Simulation summary

A vacancy on the phosphorus sublattice (V<sub>P</sub>) in zuktamrurite (FeP<sub>2</sub>) (growth conditions giving the lowest defect formation energy) was studied in r²SCAN with HSE06 band edges, where its formation energy with the Fermi level at midgap equals 2.99 eV.